m-HfO2 (111) slab in vacuum (P21/c, 6 cation layers), 2 Hf of the second cation layer replaced by Gd, with 1 O vacancy, per 49 Å² cell, no adsorbates / r²SCAN+rVV10 (remark: not checked against measurements) / solution energy (taking up bixbyite Gd2O3 and giving off monoclinic HfO2): 0.148 eV per Gd / change on doping in the vacuum-level step (face near the dopants minus far face): -0.83 eV